{"compound": "Li2SnN2", "space_group": "P-3m1, No. 164", "system": "(10-11) surface plane, 7.5-Å-thick slab", "method": "PBEsol", "E_vac − E_CBM [eV]": 2.13}
{"compound": "HfSnO4", "space_group": "P-42_1m, No. 113", "system": "(100) surface plane, 7.3-Å-thick slab", "method": "MACE-MPA-0 (machine-learned potential)", "specific surface energy [J m⁻²]": 1.10}